Computed values

crystal; space group; system; method; remark; result
Ru; P63/mmc; in shear on (10-10) along [0001], other stresses relaxed; r²SCAN; -; "volume change (at 14.9% shear strain) 1.3 %; volume change (at 15.8% shear strain) 1.4 %; volume change (at 17.5% shear strain) 1.6 %"
Ir (iridium); No. 225; relaxed shear on the (111) plane in the [112̄] direction at a fixed hydrostatic pressure of −2 GPa, stress and strain measured from equilibrium at that pressure; r²SCAN; past the first instability in r2SCAN; "volume change (at 12.2% shear strain) 0.8 %; volume change (at 14% shear strain) 1.0 %; volume change (at 15% shear strain) 1.2 %; volume change (at 17.5% shear strain) 1.5 %"
NiAl; Pm-3m; in tension along [110], other stresses relaxed; r²SCAN; past the first instability in r2SCAN; "volume change (at 10% tensile strain) 5.6 %; volume change (at 12.5% tensile strain) 7.2 %; volume change (at 15% tensile strain) 8.8 %; volume change (at 17.5% tensile strain) 10.5 %; volume change (at 20% tensile strain) 12.3 %; volume change (at 22.5% tensile strain) 14.1 %"
GaAs (gallium arsenide); No. 216; shear plane (001), shear direction [110], remaining stresses zero; r²SCAN; -; "volume change (at 21% shear strain) 1.0 %; volume change (at 24.5% shear strain) 1.3 %; volume change (at 28% shear strain) 1.8 %; volume change (at 31.5% shear strain) 2.6 %; volume change (at 35% shear strain) 7.6 %"
TiN (titanium nitride); No. 225; relaxed [111] tensile loading at a fixed hydrostatic pressure of −2 GPa, stress and strain measured from equilibrium at that pressure; r²SCAN; past the first instability in r2SCAN; "volume change (at 45% tensile strain) 34.5 %; volume change (at 47.5% tensile strain) 35.8 %"
SiC (silicon carbide); No. 186; 4H, (101̄0)[1̄21̄0] shear, all other stress components relaxed; r²SCAN; -; "volume change (at 1.4% shear strain) 0.0 %; volume change (at 3.5% shear strain) 0.0 %; volume change (at 7% shear strain) 0.0 %; volume change (at 10.5% shear strain) 0.0 %; volume change (at 14% shear strain) 0.0 %; volume change (at 17.5% shear strain) -0.1 %"
Al₂O₃ (alumina); No. 167; corundum prototype, shear system (0001)[21̄1̄0], all other strains free to relax; r²SCAN; -; "volume change (at 1.4% shear strain) 0.0 %; volume change (at 3.5% shear strain) 0.1 %; volume change (at 7% shear strain) 0.4 %; volume change (at 10.5% shear strain) 1.0 %; volume change (at 14% shear strain) 1.8 %; volume change (at 17.5% shear strain) 3.1 %"
GaN; P63mc; wurtzite structure, in uniaxial strain normal to (0001), lateral lattice held; r²SCAN; -; "volume change (at 1.2% tensile strain) 1.2 %; volume change (at 3% tensile strain) 3.0 %; volume change (at 6% tensile strain) 6.0 %; volume change (at 9% tensile strain) 9.0 %; volume change (at 12% tensile strain) 12.0 %; volume change (at 13% tensile strain) 13.0 %"
Si₃N₄ (silicon nitride); No. 176; isostructural with β-Si₃N₄, under isotropic in-plane tensile strain parallel to (112̄0), unconstrained in the perpendicular direction; r²SCAN; past the first instability in r2SCAN; "volume change (at 18% biaxial strain) 20.9 %; volume change (at 20% biaxial strain) 22.5 %; volume change (at 20.5% biaxial strain) 22.4 %"
Ge (germanium); No. 227; stretched equally in all directions within (100), thickness unconstrained; r²SCAN; -; "volume change (at 0.8% biaxial strain) 1.0 %; volume change (at 2% biaxial strain) 2.6 %; volume change (at 4% biaxial strain) 5.1 %; volume change (at 6% biaxial strain) 7.5 %; volume change (at 8% biaxial strain) 9.7 %; volume change (at 10% biaxial strain) 11.7 %"
Pt; Fm-3m; in shear on (110) along [001], other stresses relaxed; r²SCAN; "a lower, probably false magnetic state was set aside; past the first instability in r2SCAN"; "volume change (at 7% shear strain) 0.4 %; volume change (at 10.5% shear strain) 0.9 %; volume change (at 12.2% shear strain) 1.2 %; volume change (at 13.1% shear strain) 1.3 %; volume change (at 14% shear strain) 1.5 %; volume change (at 15.8% shear strain) 1.9 %"
HfO₂ (hafnium oxide); No. 14; baddeleyite-type, a < b < c setting, β = 100°, fully relaxed uniaxial tension in the [010] direction; r²SCAN; -; "volume change (at 1% tensile strain) 0.1 %; volume change (at 2.5% tensile strain) 0.3 %; volume change (at 5% tensile strain) 0.8 %; volume change (at 7.5% tensile strain) 1.6 %; volume change (at 8.8% tensile strain) 2.1 %; volume change (at 10% tensile strain) 2.8 %"
LiNbO₃ (lithium niobate); No. 161; LiNbO₃ prototype, [21̄1̄0] compression, all other stresses zero; r²SCAN; -; "volume change (at 12% compressive strain) -4.9 %; volume change (at 14% compressive strain) -5.0 %; volume change (at 16% compressive strain) -4.7 %"
Ga₂O₃ (gallium oxide); No. 12; β-Ga2O3-type structure, b < c < a, β = 104°, equibiaxial tensile strain in the (010) plane, relaxed along the plane normal; r²SCAN; -; "volume change (at 0.8% biaxial strain) 1.1 %; volume change (at 2% biaxial strain) 2.9 %; volume change (at 4% biaxial strain) 6.0 %; volume change (at 6% biaxial strain) 9.3 %"
Ag (silver); No. 225; shear plane (111), shear direction [112̄], remaining stresses zero; r²SCAN; -; "volume change (at 1.4% shear strain) 0.0 %; volume change (at 3.5% shear strain) 0.0 %; volume change (at 7% shear strain) 0.1 %; volume change (at 10.5% shear strain) 0.2 %; volume change (at 12.2% shear strain) 0.3 %; volume change (at 14% shear strain) 0.4 %"
GaP (gallium phosphide); No. 216; under uniaxial tension along [100], all other stress components relaxed; r²SCAN; -; "volume change (at 15% tensile strain) 7.8 %; volume change (at 17.5% tensile strain) 9.5 %; volume change (at 20% tensile strain) 11.3 %; volume change (at 22.5% tensile strain) 13.2 %; volume change (at 25% tensile strain) 15.2 %; volume change (at 27.5% tensile strain) 17.1 %"
AlN; P63mc; ordered alloy with Y on 1 of 2 Al sites, wurtzite structure, neutral AlYN2 cell of symmetry P3m1, Y fills whole (0001) planes, in shear on (10-10) along [-12-10], other stresses relaxed; r²SCAN; -; "volume change (at 15.7% shear strain) -0.3 %; volume change (at 17.5% shear strain) -0.3 %; volume change (at 21% shear strain) 0.4 %"
Au; Fm-3m; in tension along [110], other stresses relaxed; r²SCAN; -; "volume change (at 1% tensile strain) 0.1 %; volume change (at 2.5% tensile strain) 0.3 %; volume change (at 3.1% tensile strain) 0.3 %; volume change (at 3.8% tensile strain) 0.4 %; volume change (at 4.3% tensile strain) 0.4 %; volume change (at 5% tensile strain) 0.4 %"
Si (silicon); No. 227; ordered Bi-for-Si substitution (1 per 16 Si sites), charge-neutral Si₁₅Bi cell with F4̄3m symmetry, under [111] uniaxial tensile stress, remaining stresses zero; r²SCAN; -; "volume change (at 1% tensile strain) 0.5 %; volume change (at 2.5% tensile strain) 1.3 %; volume change (at 5% tensile strain) 2.8 %; volume change (at 7.5% tensile strain) 4.6 %; volume change (at 10% tensile strain) 6.4 %; volume change (at 12.5% tensile strain) 8.4 %"
C (carbon); No. 227; uniaxial strain ⊥ (111), zero transverse strain; r²SCAN; -; "volume change (at 13.5% tensile strain) 13.5 %; volume change (at 14.2% tensile strain) 14.2 %; volume change (at 15% tensile strain) 15.0 %"
ZnO (zinc oxide); No. 186; wurtzite phase, under uniaxial tensile stress in the [21̄1̄0] direction; r²SCAN; -; "volume change (at 1% tensile strain) 0.3 %; volume change (at 2.5% tensile strain) 0.6 %; volume change (at 5% tensile strain) 0.9 %; volume change (at 7.5% tensile strain) 1.1 %; volume change (at 10% tensile strain) 1.0 %; volume change (at 12.5% tensile strain) 0.6 %"
Al (aluminum); No. 225; relaxed [111] tensile loading at a fixed hydrostatic pressure of −2 GPa, stress and strain measured from equilibrium at that pressure; r²SCAN; past the first instability in r2SCAN; "volume change (at 17.5% tensile strain) 11.2 %; volume change (at 20% tensile strain) 13.1 %; volume change (at 22.5% tensile strain) 15.1 %; volume change (at 25% tensile strain) 17.1 %; volume change (at 27.5% tensile strain) 19.1 %"
WSi2; I4/mmm; C11b structure, in tension along [110], other stresses relaxed; r²SCAN; past the first instability in r2SCAN; volume change (at 27.5% tensile strain) 22.7 %
Pt2Si; I4/mmm; in tension along [110], other stresses relaxed; r²SCAN; past the peak, where the crystal may have given way; volume change (at 2.5% tensile strain) 0.7 %